crystal	system	theory	remark	result
β-Ga2O3	Li–Zr defect pair (LiGa–ZrGa), charge 0, spin 1/2, on the Ga site with 4 O at a mean 1.84 Å and the Ga site with 6 O at a mean 2.00 Å, about C1 symmetry, nucleus: Ga with 4 O at 1.83 to 1.86 Å, 3.28 Å from the atom with the most spin	r2SCAN on HSE06 geometries	the sign means little, as η is near 1	C_Q(⁶⁹Ga) 15.8 MHz
hexagonal GaN	As–Li defect pair (AsN–LiGa), charge -1, spin 1/2, about C3v symmetry, nucleus: Ga with 4 N at 1.89 to 1.97 Å, 3.57 Å from the atom with the most spin, mean of 6 alike	PBEsol on HSE06 geometries	-	C_Q(⁶⁹Ga) -18.9 MHz; site spin magnetisation (Voronoi-cell integration) -0.001 electrons